First-principles data

At the PBEsol level, randomly placed Cl atoms on N sites in ZrN (space group Fm-3m) (5.8 per 100 lattice sites, or 12% of the N sites) shows a mass per unit volume of 7.18 g/cc and a volume change relative to the perfect crystal with the same number of lattice sites (uncertainty at least 0.5 percentage points) of 5.4 %.
At the RPBE on rescaled r²SCAN cells level, the amorphous form of Zr₆₁Ni₃₉ (non-spin-polarized) (remark: not checked against measurements; a learned potential made the glass) shows a specific mass of 6.95 g/cc.
At the r²SCAN+rVV10 level, the tetragonal polymorph of Hf₀.₅Zr₀.₅O₂ (P42/nmc) with germanium replacing 25% of the host cations (σ = 0, single SQS configuration, Hf₁₂Zr₁₂Ge₈O₆₄) (remark: the tetragonal cell is distorted, and is tetragonal only on average) shows a mass per unit volume of 7.661 g/cc.
According to r²SCAN+rVV10, tetragonal P42/nmc HfO₂ with Al and Ta substituting 6.25% and 6.25% of the cations, respectively (film constrained in plane to the (001) net of the polar phase, biaxially strained by +2%, own lowest-energy orientation, alloy modeled by one Hf₂₈Al₂Ta₂O₆₄ SQS) (remark: the tetragonal cell is distorted, and is tetragonal only on average) has a mass per unit volume of 9.833 g/cc and an effective frequency of the polar phonons of 237 cm⁻¹.
According to r²SCAN+rVV10, wurtzite-type AlN with calcium substituted on 8.33% and vanadium on 4.17% of the cation sites (σ = 0, single SQS configuration, Al₄₂Ca₄V₂N₄₈) has a mass per unit volume of 3.285 g/cc, an effective polar-mode frequency perpendicular to the c-axis of 625 cm⁻¹ and an effective polar phonon frequency (∥ c) of 565 cm⁻¹.
According to rev-vdW-DF2, solid Zr(C5H5)(NMe2)2Cl (molecular crystal, space group P21/c, 4 formula units per primitive cell, hypothetical packing copied from the Ti analogue) has a dens. of 1.537 g/cc and a unit cell dimension along the unique axis of 11.127 Å.
At the r²SCAN+rVV10 level, polar Pca2₁ HfO₂ containing Y on 12.5% of cation sites together with compensating O-site vacancies on 3.12% of O sites ((001) film, 0% biaxial strain, one Hf₂₈Y₄O₆₂ SQS) shows a mass per unit volume of 9.721 g/cc and an effective frequency of the polar phonons of 293 cm⁻¹.
According to r²SCAN+rVV10, wurtzite-type GaN with calcium substituted on 16.7% and hafnium on 16.7% of the cation sites ((0001) film, +2% biaxial strain, one Ga₃₂Ca₈Hf₈N₄₈ SQS) has a mass per unit volume of 6.158 g/cc, an effective polar-mode frequency perpendicular to the c-axis of 471 cm⁻¹ and an effective polar phonon frequency (∥ c) of 407 cm⁻¹.
At the rev-vdW-DF2 level, solid Co(nbd)(C5H5) (molecular crystal, space group C2/c, 8 formula units per primitive cell, an ordered model of a disordered crystal) shows a dens. of 1.601 g/cc and a unit cell dimension along the unique axis of 5.843 Å.
According to r²SCAN+rVV10, O-deficient, Mn-doped monoclinic HfO₂ (P21/c), 9.38% of cation sites holding Mn and 4.69% of O sites empty for charge neutrality (σ = 0, single SQS configuration, Hf₂₉Mn₃O₆₁) has a mass per unit volume of 9.572 g/cc and an effective frequency of the polar phonons of 341 cm⁻¹.
According to r²SCAN+rVV10, wurtzite AlN with Ga on 16.7% of the cation sites and Gd on 16.7% of the cation sites (stress-free, one quasi-random Al32Ga8Gd8N48 cell) has a mass per unit volume of 4.964 g/cc, an effective polar-mode frequency perpendicular to the c-axis of 569 cm⁻¹ and an effective polar phonon frequency (∥ c) of 509 cm⁻¹.
At the rev-vdW-DF2 level, GeF₄(s) (molecular solid crystallizing in I4̄3m, primitive cell containing 1 formula unit) shows a dens. of 2.993 g/cc, a lattice constant of 5.484 Å and a lowest optical phonon frequency ω_opt(Γ) of 113 cm⁻¹.
At the r²SCAN+rVV10 level, ZrO₂:Ge (25 cat%) in the monoclinic P21/c phase (σ = 0, single SQS configuration, Zr₂₄Ge₈O₆₄) (remark: the monoclinic phase is strongly distorted) shows a mass per unit volume of 5.848 g/cc and an effective frequency of the polar phonons of 311 cm⁻¹.
At the r²SCAN+rVV10 level, polar Pca2₁ ZrO₂ containing Y on 6.25% of cation sites together with compensating O-site vacancies on 1.56% of O sites ((111) film, 0% biaxial strain, one Zr₃₀Y₂O₆₃ SQS) shows a mass per unit volume of 5.939 g/cc and an effective frequency of the polar phonons of 298 cm⁻¹.
According to r²SCAN+rVV10, O-deficient orthorhombic Pca2_1 ZrO₂ with uncompensated vacancies on 3.12% of the O sites (epitaxial (111) film, in-plane biaxial strain of -2%, Zr₃₂O₆₂ supercell) has a mass per unit volume of 6.163 g/cc and an effective frequency of the polar phonons of 326 cm⁻¹.
According to r²SCAN+rVV10, lanthanum–aluminum co-doped tetragonal Hf₀.₅Zr₀.₅O₂ (P42/nmc), on 3.12% and 3.12% of cation sites respectively, with 1.56% of O sites vacant as compensation (σ = 0, single SQS configuration, Hf₁₅Zr₁₅LaAlO₆₃) (remark: the tetragonal cell is distorted, and is tetragonal only on average) has a mass per unit volume of 8.131 g/cc.
According to r²SCAN+rVV10, wurtzite GaN with B on 8.33% of the cation sites ((0001) film at -2% biaxial strain, one quasi-random Ga44B4N48 cell) has a mass per unit volume of 6.265 g/cc, an effective polar-mode frequency perpendicular to the c-axis of 602 cm⁻¹ and an effective polar phonon frequency (∥ c) of 552 cm⁻¹.
According to rev-vdW-DF2, solid Fe(C4H6)(CO)3 (C4H6 has SMILES C=CC=C) (molecular crystal, space group P212121) has a dens. of 1.705 g/cc, a shortest cell axis length of 6.130 Å, a length of the second-longest crystallographic axis of 10.817 Å, a lattice constant along the longest cell axis of 11.397 Å and a lowest optical phonon frequency ω_opt(Γ) of 25 cm⁻¹.
According to PBEsol, disorder due to antisite defects in cubic intermetallic Al₂Ca (space group No. 227) (degree of long-range order η = 0.76, 1 for perfect order, 0 for a random alloy) has a mass per unit volume of 2.40 g/cc and a volume change relative to the perfect crystal with the same number of lattice sites (uncertainty at least 0.5 percentage points) of 3.7 %.
According to r²SCAN+rVV10, monoclinic (P21/c) Hf0.5Zr0.5O2 with Ce on 6.25% of the cation sites (clamped to the polar phase's (001) plane at +2% biaxial strain, in its own lowest orientation, one quasi-random Hf15Zr15Ce2O64 cell) has a mass per unit volume of 7.849 g/cc and an effective frequency of the polar phonons of 339 cm⁻¹.
At the r²SCAN+rVV10 level, B-doped wurtzite Al₀.₆₇Sc₀.₃₃N with B on 16.7% of cation sites ((0001) film, 0% biaxial strain, one Al₂₄Sc₁₆B₈N₄₈ SQS) shows a mass per unit volume of 3.386 g/cc, an effective polar-mode frequency perpendicular to the c-axis of 582 cm⁻¹ and an effective polar phonon frequency (∥ c) of 434 cm⁻¹.
According to r²SCAN+rVV10, the tetragonal polymorph of HfO₂ (P42/nmc) with cerium replacing 6.25% of the host cations (σ = 0, single SQS configuration, Hf₃₀Ce₂O₆₄) has a mass per unit volume of 10.351 g/cc and an effective frequency of the polar phonons of 152 cm⁻¹.
At the PBEsol level, Mo₅₄Si₃₆C₁₀ as a non-crystalline solid (quenched from the melt) (remark: a learned potential made the glass) shows a gravimetric density of 7.66 g/cc.
According to r²SCAN+rVV10, monoclinic ZrO₂, space group P21/c, anion-doped with nitrogen (3.12% of anion sites) and containing 1.56% compensating oxygen vacancies (epitaxially constrained to the polar phase's -2% biaxially strained (001) plane, in its own most stable orientation, Zr₃₂O₆₁N₂ cell) has a mass per unit volume of 5.963 g/cc and an effective frequency of the polar phonons of 371 cm⁻¹.